Simulation summary

SrYNiO4 (I4mm) | r2SCAN+U | formation energy per atom: -2.65 eV atom⁻¹
Rb2AgHgCl6 (P21/c) | r2SCAN+rVV10 | average Bader charge of Rb: 0.88 e | average Bader charge of Ag: 0.83 e | average Bader charge of Hg: 0.92 e | average Bader charge of Cl: -0.59 e
C17H15N3O4S (No. 2) | r2SCAN+rVV10 | formation energy per atom: -0.11 eV atom⁻¹
Fe3PdAs8 (No. 10) | DFT-r2SCAN | number of electrons in occupied 3d states per Fe atom: 7.0 | occupied Fe 3d band center relative to the Fermi level: -1.90 eV | number of electrons in occupied 4d states per Pd atom: 9.0 | occupied Pd 4d band center relative to the Fermi level: -4.19 eV | number of electrons in occupied 4s states per As atom: 1.7 | occupied As 4s band center relative to the Fermi level: -11.15 eV